DFT results

cubic YTi$_{3}$N$_{4}$ (Pm$\bar{3}$m) / PBEsol / density of states within about 0.4 eV of the Fermi level 0.402 states/eV per atom / shear modulus (Hill average) 170.4 GPa / Young's modulus (Hill average) 416.1 GPa / highest zone-centre vibration of the computed cell 704.2 cm⁻¹ / energy of mixing from YN and TiN in the Fm-3m structure 229.1 meV/atom / Poisson's ratio (Hill average) 0.221
YTiN2 (P4/mmm) / PBE / density of states within about 0.4 eV of the Fermi level 0.348 states/eV per atom
cubic Fe$_{3}$Ag (Pm$\bar{3}$m) / PW91 / density of states within about 0.4 eV of the Fermi level 0.983 states/eV per atom / spin polarisation near the Fermi level -47.86 % / largest spin moment on one atom 2.498 μB
ε-hafnium dihydride (I4/mmm) / PBEsol / density of states within about 0.4 eV of the Fermi level 0.184 states/eV per atom / highest zone-centre vibration of the computed cell 1383 cm⁻¹
trigonal La$_{3}$Cd$_{2}$Hg (P$\bar{3}$m1) / r²SCAN / density of states within about 0.4 eV of the Fermi level 1.060 states/eV per atom / energy of mixing from LaCd and LaHg in the Pm-3m structure 1.742 meV/atom
orthorhombic MgTiB$_{4}$ (Pmmm) / PBE / density of states within about 0.4 eV of the Fermi level 0.264 states/eV per atom
rock-salt hafnium carbide / PBE / density of states within about 0.4 eV of the Fermi level 0.147 states/eV per atom
cubic VCr$_{3}$ (Fm$\bar{3}$m) / LDA / density of states within about 0.4 eV of the Fermi level 0.575 states/eV per atom